First-principles data

* monoclinic HfO2 in P21/c, interstitial Ta, net spin 0 μB at charge +3 and 1 μB at charge +2: HISS (remark: the spin is unsure; a lower electronic state was found; the host also self-traps holes; such values missed their lab check) emission FWHM at 0 K for hole capture in charge state +2 0.48 eV